With HSE06 on r2SCAN geometries, we obtain for an O atom (bonded to 2 In and 2 Zn at 1.89 to 2.34 Å) in In-Ga-Zn oxide (amorphous, 3:1:2 metal atomic ratio) (pristine, quenched model 7) (remark: such values missed their lab check; a learned potential made the glass) an electric quadrupole coupling constant C_Q of the O-17 nucleus of 2.78 MHz. Calculations on an O atom (bonded to 1 In, 1 Ga and 1 Zn; 2.80 Å from the defect) at interstitial H (charge -1; as H on metal; nearest metals Ga at 1.7 Å, Zn at 1.8 Å, Zn at 2.6 Å, In at 3.0 Å and Ga at 3.1 Å) in InGaZnO4 (amorphous, quench rate = 270 K/ps) with HSE06 on r2SCAN geometries (remark: such values missed their lab check; a learned potential made the glass; usually not the lowest form at this charge) yield an electric quadrupole coupling constant C_Q of the O-17 nucleus of -3.53 MHz. Calculations on an O atom (bonded to 2 In and 2 Ga; 3.09 Å from the defect) at an O vacancy holding one H (charge -1; as H on metal; the missing O was bonded to 1 In and 3 Ga; nearest metals Ga at 1.5 Å, Ga at 2.1 Å, Ga at 2.1 Å, In at 2.3 Å and In at 3.5 Å) in amorphous ternary oxide containing indium and gallium in a mole ratio of 1 to 5 with LAK on r2SCAN geometries (remark: such values missed their lab check; a learned potential made the glass; metals trap two of the electrons, and in HSE06 such forms are almost never as stable as charge +1) yield an electric quadrupole coupling constant C_Q of the O-17 nucleus of 2.86 MHz. Calculations on an O atom (bonded to 3 In and 1 Zn at 2.01 to 2.19 Å) in amorphous In-Ga-Zn oxide (In:Ga:Zn = 1:1:2) (defect-free, quenched sample 3) with r2SCAN with semicore states (remark: such values missed their lab check; a learned potential made the glass) yield an electric quadrupole coupling constant C_Q of the O-17 nucleus of -1.46 MHz. Calculations on an O atom (bonded to 1 In, 2 Ga and 1 Zn; 2.50 Å from the defect) at an O vacancy holding two H (charge 0; as two H on metals; the missing O was bonded to 2 In and 1 Zn; nearest metals In at 2.0 Å, Zn at 2.3 Å, In at 2.4 Å, Ga at 2.8 Å and Ga at 3.4 Å) in In-Ga-Zn oxide (amorphous, 3:2:1 metal atomic ratio) with LAK on r2SCAN geometries (remark: such values missed their lab check; a learned potential made the glass) yield an electric quadrupole coupling constant C_Q of the O-17 nucleus of -2.87 MHz. With HSE06 on r2SCAN geometries, we obtain for an O atom (of a hydroxyl; neighbours Zn at 2.02 Å (which has 4 O), In at 2.19 Å (6 O); H at 0.993 Å; 0.99 Å from the defect) at interstitial H (charge -1; as a hydroxyl; nearest metals Zn at 2.5 Å, Zn at 2.5 Å, Zn at 2.6 Å, In at 2.6 Å and In at 2.6 Å) in amorphous ternary oxide containing indium and zinc in a mole ratio of 1 to 1 (remark: such values missed their lab check; a learned potential made the glass; metals trap two of the electrons, and in HSE06 such forms are almost never as stable as charge +1) an electric quadrupole coupling constant C_Q of the O-17 nucleus of -5.67 MHz and a quadrupolar asymmetry parameter ηQ of 0.55. Calculations on an O atom (bonded to 1 In and 3 Zn; 2.94 Å from the defect) (the lower in coupling of 2 such) at an O vacancy (charge 0; the missing O was bonded to 1 In and 4 Zn; nearest metals Zn at 1.7 Å, Zn at 1.7 Å, In at 2.3 Å, Zn at 2.3 Å and Zn at 2.4 Å) in amorphous ternary oxide containing indium and zinc in a mole ratio of 1 to 5 with LAK on r2SCAN geometries (remark: such values missed their lab check; a learned potential made the glass; it may ionize in a larger cell) yield an electric quadrupole coupling constant C_Q of the O-17 nucleus of -2.53 MHz. Calculations on an O atom (bonded to 3 Ga; 2.20 Å from the defect) at an O vacancy holding two H (charge +2; as one H on metal and a hydroxyl; the missing O was bonded to 4 Ga; nearest metals Ga at 1.8 Å, Ga at 2.1 Å, Ga at 2.2 Å, Ga at 2.4 Å and Ga at 3.3 Å) in amorphous Ga2O3 with r2SCAN (remark: such values missed their lab check; a learned potential made the glass) yield an electric quadrupole coupling constant C_Q of the O-17 nucleus of 4.93 MHz and a quadrupolar asymmetry parameter ηQ of 0.35. With LAK on r2SCAN geometries, we obtain for an O atom (neighbours In at 2.07 Å (which has 5 O), In at 2.12 Å (6 O), In at 2.14 Å (5 O), In at 2.45 Å (5 O); 2.38 Å from the defect) at an O vacancy holding one H (charge +1; as H on metal; the missing O was bonded to 3 In and 1 Zn; nearest metals Zn at 1.8 Å, In at 2.1 Å, In at 2.3 Å, In at 2.6 Å and In at 3.4 Å) in amorphous In-Zn oxide (In:Zn = 2:1) (remark: such values missed their lab check; a learned potential made the glass; the sign means little, as η is near 1) an electric quadrupole coupling constant C_Q of the O-17 nucleus of -2.16 MHz and a quadrupolar asymmetry parameter ηQ of 0.85. Calculations on an O atom (bonded to 3 In and 1 Zn; 2.81 Å from the defect) at an O vacancy holding one H (charge -1; as H on metal; the missing O was bonded to 3 In and 1 Zn; nearest metals Zn at 1.6 Å, In at 2.1 Å, In at 2.2 Å, In at 3.6 Å and In at 3.7 Å) in In-Ga-Zn oxide (amorphous, 4:1:1 metal atomic ratio) with LAK on r2SCAN geometries (remark: such values missed their lab check; a learned potential made the glass; it may ionize in a larger cell; metals trap two of the electrons, and in HSE06 such forms are almost never as stable as charge +1; includes a lasting rearrangement of the glass) yield an electric quadrupole coupling constant C_Q of the O-17 nucleus of 4.07 MHz. With r2SCAN with semicore states, we obtain for an O atom (bonded to 1 Ga and 2 Zn at 1.86 to 1.98 Å) in In-Ga-Zn oxide (amorphous, 1:1:4 metal atomic ratio) (pristine, quenched model 1) (remark: such values missed their lab check; a learned potential made the glass) an electric quadrupole coupling constant C_Q of the O-17 nucleus of 5.22 MHz. With r2SCAN with semicore states, we obtain for an O atom (bonded to 2 In and 1 Ga at 1.79 to 2.11 Å) in amorphous ternary oxide containing indium and gallium in a mole ratio of 1 to 1 (pristine, quenched model 2) (remark: such values missed their lab check; a learned potential made the glass) an electric quadrupole coupling constant C_Q of the O-17 nucleus of 4.45 MHz.